Simulation summary

Task: estimate the PBE0-D3(BJ)//ωB97X-D3(BJ) result for the gas-phase dissociation SiF2Br2 → SiF2Br + Br (remark: not checked against measurements).
Answer: dissociation energy at 0 K 4.00 eV